First-principles data

crystal	case	theory	remark	BE(C 1s) relative to E_vac of the surface prior to adsorption (single-line experimental calibration) [eV]
(101) surface of α-cristobalite SiO2 with a single-silanol density of 4.9 nm⁻²	C atom (in C9H24HfN3O3; bonded to H, N, C and O) of the adsorbed product of the step O-Hf(NEtMe)3* + O3 → O-Hf(NEtMe)2(NMeCHMe-OOOH)* (earlier: Hf(NEtMe)4 binds at O-H and loses NEtMe as HNEtMe), surface coverage 0.61 nm⁻²	HSE06 ΔSCF on r2SCAN+rVV10 geometries	its lab check passed, but had no case like this; the product may have lower forms	292.55